Computed values

PET-OMAD-S (machine-learned potential) predicts that B₅PBi₂Sb₂ [I4̄m2, #119] has a mean atomic volume of 17.3 Å³/atom.
HSE06 predicts that Cs₂RbAsF₆ [Fm3̄m, #225] has an E_onset (α = 10 μm⁻¹) of 5.863 eV, a 589 nm reflectivity of 4.635 %, a real refractive index (589 nm) of 1.549, an extinction coefficient k at 589 nm of 0.000, a real refractive index (193 nm) of 2.118 and an extinction coefficient k at 193 nm of 0.599.